First-principles data

GeSe2 [P-3m1] / DFT (r2SCAN) (remark: doubtful: it includes the strain energy of another functional's geometry) / energy relative to the Fdd2 structure: 155.9 meV/atom